{"formula": "diamond cubic silicon", "sg": "Fd-3m", "case": "V_Si–Ga_Si center, charge -1, spin 1, about C3v symmetry, nucleus: Si with 3 Si at 2.37 Å, with the most spin, mean of 3 alike", "xc": "r2SCAN on HSE06 geometries", "net spin within the atom's Voronoi cell [electrons]": 0.380}
{"formula": "4H-silicon carbide", "case": "point defect F_C, 4H polytype, charge 0, spin 1/2, on the quasi-cubic site of C, about Cs symmetry, nucleus: Si with 3 C at 1.83 to 1.85 Å, with the most spin", "xc": "PBEsol on HSE06 geometries", "net spin within the atom's Voronoi cell [electrons]": 0.302}